Simulation summary

| crystal | system | method | atom-to-midplane distance of the sheet [Å] | electrons lost by Cd according to Bader charge analysis [e] | atomic moment of cadmium by Hirshfeld analysis [Bohr magnetons] | net spin moment [Bohr magnetons] | shortest Cd–W interatomic distance [Å] | deformation energy, E_def, of the 2D sheet [eV] |
|---|---|---|---|---|---|---|---|---|
| one Cd atom on free-standing monolayer 1H-WS2 with two S vacancies, one in each face and as close as they can be | at the transition state for passing through | r2SCAN+rVV10 | 0.00 | -0.04 | 0.00 | 0 | 2.51 | 6.08 |